First-principles data

Task: estimate the r²SCAN result for Ti<sub>3</sub>N<sub>2</sub> (#164).
Answer: log moment slope with log volume -1.41 and hydrostatic bulk modulus 202 GPa

Task: estimate the r2SCAN+rVV10 result for Ho<sub>6</sub>CoBi<sub>2</sub> (#189) (remark: 4f moments left out).
Answer: log moment slope with log volume 0.83 and hydrostatic bulk modulus 62.0 GPa